Relaxed structures from a DFT study of interstitial S at the 1/2⟨111⟩ 71° mixed dislocation in Ta (Im-3m)

They can include metastable forms and reference structures, such as a clean host or a free molecule. Learned potentials proposed many of the starting structures, and made any amorphous part.

The defect in the dipole's cell (STa414), relaxed in PBEsol with the first 225 atoms held:
415
Lattice="30.8487 0 -0.4737 1.2608 27.9065 0.4453 0 0 8.5265" pbc="T T T"
Ta 30.353 10.195 -0.191
Ta 22.396 5.496 -0.124
Ta 30.56 5.538 -0.113
Ta 26.447 7.771 -0.126
Ta 18.468 7.927 -0.065
Ta 22.48 10.155 -0.084
Ta 14.782 10.532 0.032
Ta 7.152 10.682 0.148
Ta 10.999 13.112 0.087
Ta 7.092 15.407 0.147
Ta 3.541 8.005 0.234
Ta 10.897 8.396 0.165
Ta 3.28 12.8 0.208
Ta 4.018 3.467 0.433
Ta 8.194 5.916 0.442
Ta 8.321 1.388 0.553
Ta 12.544 3.618 0.685
Ta 25.112 5.465 0.83
Ta 16.938 5.655 0.817
Ta 29.119 7.811 0.797
Ta 25.105 10.104 0.831
Ta 29.246 3.231 0.864
Ta 21.11 7.844 0.857
Ta 17.312 10.373 0.935
Ta 13.34 8.198 1.018
Ta 13.573 13.009 0.996
Ta 9.647 20.142 1.04
Ta 5.534 22.376 1.026
Ta 9.606 24.735 1.019
Ta 5.402 26.893 0.951
Ta 6.077 8.172 1.098
Ta 9.707 10.812 1.052
Ta 5.829 12.969 1.112
Ta 9.69 15.467 1.05
Ta 5.74 17.719 1.105
Ta 2.086 10.318 1.183
Ta 2.459 5.63 1.303
Ta 2.677 1.157 1.415
Ta 6.875 3.611 1.431
Ta 11.108 1.388 1.567
Ta 15.388 3.482 1.689
Ta 11.217 5.923 1.664
Ta 27.736 10.117 1.745
Ta 27.831 5.48 1.782
Ta 19.676 5.563 1.765
Ta 23.771 7.785 1.788
Ta 19.88 10.25 1.843
Ta 15.867 8.04 1.885
Ta 8.526 8.387 1.937
Ta 16.119 12.861 1.906
Ta 4.061 24.584 1.924
Ta 8.203 26.988 1.936
Ta 12.26 10.707 1.957
Ta 8.401 13.1 2.016
Ta 12.291 15.434 1.957
Ta 8.356 17.796 2.011
Ta 4.319 20.026 2.043
Ta 12.322 20.127 1.968
Ta 8.263 22.433 1.974
Ta 12.353 24.729 1.994
Ta 4.626 10.489 2.079
Ta 0.728 12.636 2.148
Ta 4.515 15.278 2.082
Ta 0.925 7.888 2.187
Ta 1.184 3.33 2.306
Ta 5.258 5.752 2.266
Ta 5.515 1.293 2.397
Ta 9.711 3.66 2.478
Ta 13.907 1.295 2.568
Ta 22.396 5.496 2.718
Ta 30.56 5.538 2.73
Ta 14.147 5.773 2.69
Ta 26.447 7.771 2.716
Ta 30.353 10.195 2.651
Ta 18.468 7.927 2.778
Ta 22.48 10.155 2.758
Ta 14.782 10.532 2.874
Ta 10.998 13.112 2.929
Ta 10.988 17.809 2.925
Ta 10.982 22.448 2.926
Ta 6.848 24.683 2.892
Ta 10.978 27.022 2.926
Ta 10.897 8.396 3.007
Ta 7.152 10.682 2.99
Ta 7.092 15.407 2.989
Ta 6.974 20.103 2.959
Ta 3.541 8.005 3.076
Ta 3.28 12.8 3.051
Ta 4.018 3.467 3.275
Ta 8.194 5.916 3.284
Ta 8.321 1.388 3.396
Ta 12.544 3.618 3.527
Ta 29.119 7.81 3.639
Ta 29.246 3.231 3.706
Ta 25.112 5.465 3.672
Ta 16.938 5.655 3.659
Ta 21.11 7.844 3.699
Ta 25.105 10.104 3.673
Ta 17.312 10.373 3.777
Ta 13.573 13.009 3.838
Ta 5.402 26.893 3.793
Ta 6.078 8.172 3.94
Ta 13.341 8.199 3.86
Ta 9.707 10.812 3.894
Ta 9.69 15.466 3.893
Ta 5.74 17.719 3.947
Ta 9.647 20.142 3.882
Ta 5.534 22.376 3.869
Ta 9.606 24.735 3.861
Ta 2.086 10.318 4.026
Ta 5.829 12.969 3.954
Ta 2.459 5.63 4.145
Ta 2.677 1.157 4.257
Ta 6.875 3.611 4.273
Ta 11.108 1.388 4.409
Ta 15.388 3.482 4.531
Ta 11.216 5.923 4.506
Ta 27.831 5.48 4.624
Ta 19.676 5.563 4.607
Ta 23.771 7.785 4.63
Ta 27.736 10.117 4.587
Ta 15.867 8.04 4.727
Ta 19.88 10.25 4.685
Ta 16.119 12.861 4.748
Ta 8.527 8.387 4.779
Ta 12.26 10.707 4.799
Ta 12.291 15.434 4.799
Ta 12.322 20.127 4.81
Ta 8.263 22.433 4.816
Ta 4.061 24.584 4.767
Ta 12.353 24.729 4.836
Ta 8.203 26.988 4.778
Ta 4.626 10.489 4.921
Ta 8.401 13.1 4.858
Ta 4.515 15.278 4.924
Ta 8.356 17.796 4.853
Ta 4.319 20.026 4.885
Ta 0.925 7.888 5.029
Ta 0.728 12.636 4.99
Ta 1.184 3.33 5.148
Ta 5.258 5.752 5.108
Ta 5.515 1.293 5.239
Ta 9.711 3.66 5.32
Ta 13.907 1.295 5.41
Ta 14.147 5.773 5.532
Ta 30.353 10.195 5.493
Ta 22.396 5.496 5.561
Ta 30.56 5.538 5.572
Ta 26.447 7.771 5.558
Ta 18.468 7.927 5.62
Ta 22.48 10.155 5.601
Ta 14.782 10.532 5.716
Ta 6.848 24.683 5.734
Ta 10.897 8.396 5.849
Ta 7.152 10.682 5.833
Ta 10.999 13.113 5.771
Ta 7.092 15.407 5.831
Ta 10.988 17.809 5.767
Ta 6.974 20.103 5.801
Ta 10.982 22.448 5.768
Ta 10.978 27.022 5.768
Ta 3.541 8.005 5.918
Ta 3.28 12.8 5.893
Ta 4.018 3.467 6.117
Ta 8.194 5.916 6.127
Ta 8.321 1.388 6.238
Ta 12.544 3.618 6.369
Ta 29.246 3.231 6.548
Ta 25.112 5.465 6.514
Ta 16.938 5.655 6.501
Ta 21.11 7.843 6.541
Ta 29.119 7.811 6.482
Ta 25.105 10.104 6.515
Ta 17.312 10.373 6.619
Ta 5.402 26.893 6.635
Ta 13.341 8.198 6.702
Ta 9.707 10.812 6.736
Ta 13.573 13.009 6.68
Ta 9.69 15.467 6.735
Ta 9.647 20.142 6.724
Ta 5.534 22.376 6.711
Ta 9.606 24.735 6.703
Ta 6.077 8.172 6.782
Ta 5.829 12.969 6.796
Ta 5.74 17.719 6.789
Ta 2.086 10.318 6.868
Ta 2.459 5.63 6.987
Ta 2.677 1.157 7.099
Ta 6.875 3.611 7.115
Ta 11.108 1.388 7.251
Ta 11.217 5.923 7.347
Ta 15.388 3.482 7.373
Ta 19.676 5.563 7.45
Ta 27.736 10.117 7.43
Ta 27.831 5.48 7.467
Ta 23.771 7.785 7.473
Ta 19.88 10.25 7.527
Ta 15.867 8.04 7.57
Ta 8.527 8.387 7.621
Ta 12.26 10.707 7.641
Ta 16.119 12.861 7.591
Ta 12.291 15.434 7.642
Ta 4.061 24.584 7.609
Ta 8.203 26.988 7.62
Ta 8.401 13.1 7.7
Ta 8.356 17.796 7.695
Ta 4.319 20.026 7.727
Ta 12.322 20.127 7.653
Ta 8.263 22.433 7.659
Ta 12.353 24.729 7.678
Ta 4.626 10.49 7.763
Ta 0.728 12.636 7.832
Ta 4.515 15.278 7.767
Ta 0.925 7.888 7.871
Ta 1.184 3.33 7.99
Ta 5.258 5.752 7.95
Ta 5.515 1.293 8.081
Ta 9.712 3.66 8.162
Ta 13.907 1.295 8.252
Ta 14.147 5.772 8.374
Ta 10.988 17.809 8.61
Ta 6.974 20.103 8.643
Ta 10.982 22.448 8.611
Ta 6.848 24.683 8.577
Ta 10.978 27.022 8.611
Ta 18.219 3.342 -0.178
Ta 30.257 14.954 -0.213
Ta 22.347 0.901 -0.139
Ta 26.48 3.18 -0.096
Ta 26.405 12.448 -0.145
Ta 22.521 14.893 -0.097
Ta 30.701 1.036 -0.033
Ta 18.66 12.705 -0.028
Ta 14.867 15.326 0.03
Ta 19.066 22.257 0.112
Ta 19.366 26.754 0.228
Ta 23.594 24.238 0.319
Ta 27.789 26.546 0.396
Ta 28.239 22.06 0.537
Ta 16.744 1.166 0.719
Ta 28.926 17.259 0.742
Ta 20.991 3.237 0.798
Ta 29.002 12.512 0.76
Ta 25.099 14.798 0.811
Ta 25.118 19.442 0.794
Ta 25.107 0.892 0.854
Ta 21.22 12.573 0.883
Ta 17.424 15.184 0.939
Ta 21.288 17.368 0.865
Ta 13.601 17.75 0.998
Ta 17.575 19.969 0.978
Ta 13.688 22.42 1.034
Ta 1.286 24.48 0.964
Ta 1.703 19.899 1.129
Ta 21.867 22.147 1.131
Ta 17.854 24.584 1.114
Ta 13.743 26.99 1.082
Ta 1.958 15.114 1.172
Ta 22.211 26.581 1.214
Ta 26.458 24.245 1.342
Ta 30.615 26.654 1.379
Ta 30.937 22.174 1.509
Ta 19.569 1.017 1.705
Ta 27.689 14.822 1.72
Ta 31.453 17.43 1.655
Ta 27.517 19.599 1.739
Ta 27.889 0.941 1.836
Ta 23.735 3.178 1.774
Ta 23.806 12.477 1.791
Ta 19.968 15.034 1.841
Ta 23.82 17.174 1.773
Ta 16.195 17.651 1.914
Ta 20.165 19.853 1.86
Ta 16.386 22.358 1.984
Ta 20.691 24.421 2.123
Ta 16.544 26.895 2.077
Ta 24.826 21.997 2.194
Ta 24.994 26.507 2.234
Ta 29.303 24.342 2.362
Ta 30.256 14.955 2.63
Ta 29.993 19.753 2.598
Ta 22.346 0.9 2.705
Ta 26.48 3.179 2.748
Ta 18.217 3.342 2.664
Ta 26.406 12.446 2.696
Ta 22.517 14.89 2.743
Ta 26.387 17.119 2.661
Ta 22.695 19.663 2.666
Ta 30.701 1.036 2.807
Ta 18.66 12.706 2.814
Ta 18.755 17.515 2.813
Ta 2.592 26.774 2.824
Ta 14.867 15.325 2.871
Ta 14.957 20.066 2.897
Ta 2.813 22.278 2.931
Ta 19.098 22.253 2.928
Ta 3.153 17.591 3.036
Ta 15.091 24.683 2.967
Ta 19.382 26.746 3.072
Ta 23.584 24.266 3.154
Ta 27.792 26.551 3.229
Ta 28.086 22.025 3.379
Ta 16.747 1.161 3.561
Ta 20.991 3.232 3.64
Ta 29.002 12.512 3.603
Ta 28.927 17.247 3.577
Ta 25.137 19.492 3.603
Ta 25.104 0.886 3.698
Ta 21.219 12.57 3.723
Ta 25.094 14.792 3.656
Ta 21.283 17.351 3.708
Ta 17.423 15.186 3.779
Ta 13.599 17.749 3.838
Ta 17.568 19.967 3.811
Ta 1.285 24.473 3.808
Ta 21.878 22.109 3.879
Ta 13.681 22.421 3.874
Ta 13.743 26.991 3.921
Ta 1.959 15.114 4.015
Ta 1.703 19.9 3.969
Ta 17.861 24.588 3.95
Ta 22.215 26.572 4.068
Ta 26.499 24.298 4.155
Ta 30.616 26.65 4.219
Ta 30.926 22.173 4.345
Ta 31.451 17.429 4.497
Ta 19.574 1.007 4.55
Ta 23.736 3.176 4.616
Ta 23.802 12.473 4.636
Ta 27.689 14.823 4.563
Ta 23.809 17.173 4.615
Ta 27.539 19.533 4.603
Ta 27.891 0.941 4.677
Ta 19.963 15.029 4.683
Ta 20.116 19.851 4.7
Ta 16.185 17.644 4.754
Ta 16.355 22.361 4.824
Ta 25.451 21.968 4.939
Ta 16.537 26.9 4.915
Ta 20.699 24.408 4.959
Ta 24.983 26.489 5.091
Ta 29.336 24.348 5.198
Ta 30.01 19.753 5.441
Ta 22.347 0.9 5.549
Ta 18.218 3.341 5.507
Ta 26.404 12.448 5.538
Ta 30.259 14.949 5.474
Ta 26.376 17.102 5.507
Ta 22.627 19.639 5.477
Ta 30.704 1.039 5.649
Ta 26.48 3.18 5.589
Ta 22.515 14.892 5.59
Ta 18.658 12.703 5.657
Ta 14.866 15.324 5.714
Ta 18.74 17.508 5.654
Ta 14.949 20.059 5.741
Ta 18.95 22.253 5.746
Ta 2.593 26.773 5.665
Ta 2.811 22.279 5.772
Ta 15.085 24.689 5.813
Ta 3.153 17.591 5.877
Ta 19.376 26.74 5.905
Ta 23.612 24.141 5.992
Ta 27.805 26.552 6.075
Ta 28.185 22.03 6.204
Ta 16.746 1.159 6.401
Ta 29.002 12.508 6.445
Ta 28.926 17.25 6.422
Ta 25.102 0.877 6.539
Ta 20.99 3.231 6.483
Ta 25.096 14.794 6.495
Ta 21.269 17.347 6.549
Ta 25.11 19.476 6.46
Ta 21.219 12.574 6.568
Ta 17.421 15.182 6.623
S 23.735 21.583 6.631
Ta 1.289 24.478 6.646
Ta 13.599 17.749 6.682
Ta 17.55 19.961 6.662
Ta 21.463 22.136 6.741
Ta 13.68 22.421 6.719
Ta 1.709 19.896 6.813
Ta 17.832 24.598 6.798
Ta 13.742 26.991 6.764
Ta 1.959 15.114 6.856
Ta 22.234 26.544 6.888
Ta 26.527 24.277 7.014
Ta 30.625 26.659 7.061
Ta 30.939 22.174 7.182
Ta 31.453 17.428 7.339
Ta 19.575 1.005 7.386
Ta 27.69 14.82 7.406
Ta 27.526 19.563 7.433
Ta 27.886 0.937 7.521
Ta 23.736 3.173 7.458
Ta 23.803 12.474 7.476
Ta 19.968 15.038 7.527
Ta 23.808 17.192 7.455
Ta 16.187 17.646 7.597
Ta 20.123 19.811 7.561
Ta 16.363 22.359 7.682
Ta 20.657 24.469 7.832
Ta 16.533 26.899 7.756
Ta 24.988 26.475 7.925
Ta 29.339 24.372 8.039
Ta 25.585 21.967 8.086
Ta 26.381 17.118 8.345
Ta 29.998 19.754 8.283
Ta 22.703 19.752 8.353
Ta 18.753 17.514 8.502
Ta 2.594 26.775 8.508
Ta 14.954 20.062 8.584
Ta 2.817 22.279 8.615
Ta 3.153 17.591 8.72
Ta 15.083 24.687 8.654

The defect in the perfect supercell (STa216), relaxed in PBEsol with the first 30 atoms held:
217
Lattice="21.4369 0 -0.9474 12.0583 20.8855 0 0 0 8.5265" pbc="T T T"
Ta 12.058 11.603 0
Ta 24.117 13.924 0
Ta 10.719 9.283 0.947
Ta 6.699 11.603 0.947
Ta 14.738 11.603 0.947
Ta 18.757 13.924 0.947
Ta 26.796 13.924 0.947
Ta 22.777 16.244 0.947
Ta 9.379 11.603 1.895
Ta 21.437 13.924 1.895
Ta 12.058 11.603 2.842
Ta 24.117 13.924 2.842
Ta 10.719 9.283 3.79
Ta 6.699 11.603 3.79
Ta 14.738 11.603 3.79
Ta 18.757 13.924 3.79
Ta 26.796 13.924 3.79
Ta 22.777 16.244 3.79
Ta 9.379 11.603 4.737
Ta 21.437 13.924 4.737
Ta 12.058 11.603 5.684
Ta 24.117 13.924 5.684
Ta 10.719 9.283 6.632
Ta 6.699 11.603 6.632
Ta 14.738 11.603 6.632
Ta 18.757 13.924 6.632
Ta 26.796 13.924 6.632
Ta 22.777 16.244 6.632
Ta 9.379 11.603 7.579
Ta 21.437 13.924 7.579
Ta 4.172 2.319 0.001
Ta 12.046 2.322 0.004
Ta 8.058 4.659 -0.008
Ta 16.021 4.67 0.025
Ta 12.051 6.973 0.005
Ta 20.087 6.992 0.016
Ta 8.042 9.291 -0.003
Ta 16.074 9.295 0.004
Ta 24.114 9.29 -0.003
Ta 20.098 11.608 0.001
Ta 8.038 13.916 0.003
Ta 16.077 13.918 -0.001
Ta 12.058 16.236 0
Ta 20.101 16.236 -0.003
Ta 28.133 16.231 0.006
Ta 16.09 18.551 -0.013
Ta 24.11 18.553 0.004
Ta 12.058 20.82 0.001
Ta 20.118 20.867 -0.009
Ta 28.079 20.859 0.023
Ta 19.624 2.313 0.336
Ta 6.746 2.32 0.941
Ta 10.713 4.649 0.95
Ta 2.723 4.661 0.916
Ta 6.71 6.98 0.938
Ta 22.775 6.964 0.933
Ta 26.796 9.29 0.942
Ta 22.777 11.608 0.946
Ta 10.719 13.918 0.948
Ta 14.733 16.239 0.944
Ta 18.77 18.547 0.937
Ta 14.779 20.864 0.917
Ta 22.774 20.877 0.949
Ta 14.682 2.322 0.96
Ta 18.665 4.737 1.021
Ta 14.72 6.979 0.956
Ta 18.761 9.293 0.951
Ta 10.706 18.532 0.965
Ta 26.78 18.548 0.956
Ta 30.719 20.785 1.023
Ta 1.395 2.321 1.911
Ta 9.386 2.32 1.896
Ta 5.381 4.665 1.872
Ta 13.371 4.657 1.904
Ta 21.418 4.657 1.913
Ta 9.38 6.971 1.893
Ta 17.399 6.994 1.92
Ta 25.459 6.976 1.875
Ta 13.394 9.29 1.899
Ta 21.44 9.284 1.897
Ta 17.418 11.607 1.896
Ta 25.455 11.606 1.893
Ta 13.397 13.919 1.894
Ta 9.382 16.233 1.9
Ta 17.417 16.238 1.889
Ta 25.453 16.237 1.899
Ta 29.456 18.532 1.921
Ta 13.394 18.564 1.88
Ta 21.441 18.556 1.893
Ta 17.439 20.861 1.87
Ta 25.431 20.871 1.903
Ta 33.474 20.87 1.911
Ta 17.308 2.32 1.968
Ta 4.073 2.321 2.81
Ta 12.049 2.321 2.846
Ta 8.048 4.651 2.837
Ta 12.051 6.972 2.847
Ta 8.04 9.289 2.84
Ta 24.115 9.291 2.836
Ta 20.098 11.607 2.846
Ta 8.04 13.919 2.844
Ta 16.076 13.923 2.84
Ta 12.06 16.242 2.843
Ta 20.098 16.238 2.839
Ta 16.079 18.552 2.822
Ta 24.112 18.555 2.847
Ta 20.108 20.874 2.836
Ta 16.043 4.67 2.873
Ta 20.098 6.969 2.861
Ta 16.074 9.294 2.851
Ta 28.134 16.231 2.851
Ta 28.1 20.856 2.873
Ta 20.056 2.323 2.957
Ta 2.703 4.655 3.737
Ta 14.761 20.872 3.736
Ta 6.718 2.32 3.782
Ta 14.72 2.321 3.799
Ta 10.718 4.648 3.79
Ta 18.735 4.655 3.845
Ta 6.705 6.976 3.778
Ta 14.732 6.975 3.802
Ta 22.778 6.97 3.772
Ta 18.76 9.289 3.796
Ta 26.798 9.296 3.781
Ta 22.776 11.609 3.787
Ta 10.719 13.918 3.792
Ta 14.735 16.239 3.783
Ta 10.717 18.557 3.809
Ta 18.764 18.552 3.778
Ta 26.791 18.551 3.802
Ta 22.778 20.879 3.79
Ta 30.793 20.871 3.844
Ta 1.382 2.319 4.624
Ta 9.388 2.32 4.734
Ta 5.395 4.671 4.707
Ta 13.387 4.653 4.744
Ta 21.459 4.658 4.723
Ta 9.384 6.972 4.733
Ta 13.397 9.289 4.74
Ta 21.436 9.285 4.737
Ta 17.419 11.604 4.739
Ta 25.455 11.608 4.736
Ta 13.398 13.92 4.734
Ta 9.381 16.236 4.744
Ta 17.421 16.234 4.729
Ta 25.456 16.239 4.74
Ta 13.398 18.558 4.72
Ta 21.445 18.555 4.732
Ta 17.453 20.857 4.707
Ta 25.448 20.876 4.744
Ta 17.365 2.321 4.771
Ta 17.416 6.976 4.759
Ta 29.474 18.551 4.758
Ta 4.129 2.321 5.613
Ta 12.051 2.321 5.685
Ta 20.043 2.32 5.67
Ta 8.064 4.656 5.677
Ta 16.057 4.666 5.71
Ta 4.04 6.995 5.659
Ta 12.055 6.971 5.687
Ta 20.102 6.963 5.7
Ta 8.043 9.29 5.681
Ta 16.078 9.289 5.691
Ta 24.113 9.295 5.68
Ta 20.098 11.607 5.686
Ta 8.04 13.921 5.687
Ta 16.077 13.92 5.684
Ta 12.056 16.243 5.683
Ta 20.102 16.237 5.681
Ta 28.137 16.237 5.691
Ta 16.097 18.534 5.661
Ta 24.116 18.556 5.687
Ta 12.078 20.871 5.669
Ta 20.125 20.87 5.676
Ta 28.115 20.862 5.709
Ta 6.756 2.32 6.621
Ta 14.692 2.322 6.639
Ta 2.777 4.742 6.559
Ta 10.722 4.65 6.631
Ta 6.716 6.979 6.624
Ta 14.726 6.98 6.643
Ta 22.789 6.995 6.616
Ta 18.762 9.288 6.636
Ta 26.799 9.296 6.627
Ta 22.776 11.61 6.631
Ta 10.718 13.919 6.633
Ta 14.734 16.235 6.629
Ta 18.775 18.548 6.624
Ta 26.786 18.547 6.642
Ta 10.721 18.563 6.647
Ta 14.83 20.79 6.56
Ta 22.783 20.878 6.63
Ta 18.717 4.662 6.664
Ta 30.773 20.866 6.664
Ta 1.813 2.328 7.245
Ta 9.391 2.32 7.577
Ta 17.265 2.322 7.58
S 21.437 2.321 7.581
Ta 5.417 4.668 7.558
Ta 13.378 4.66 7.589
Ta 21.438 4.708 7.58
Ta 9.386 6.974 7.575
Ta 17.405 6.976 7.593
Ta 13.395 9.291 7.582
Ta 21.437 9.291 7.58
Ta 17.418 11.609 7.581
Ta 25.457 11.611 7.577
Ta 13.398 13.919 7.579
Ta 9.382 16.237 7.583
Ta 17.421 16.232 7.576
Ta 25.454 16.236 7.583
Ta 13.408 18.535 7.564
Ta 29.463 18.549 7.59
Ta 21.445 18.554 7.575
Ta 17.474 20.857 7.556
Ta 25.437 20.868 7.588
Ta 4.033 6.978 8.517
